Simulation summary

formula	symmetry	case	functional	remark	net magnetic moment μ [μ_B/atom]
Fe₅CoPd₂Ni₂ intermetallic	No. 123	ε_biax = -1% in the (001) plane	HSE	doubtful: it relaxed to a cell whose proportions differ from the given one's by over 8%	2.07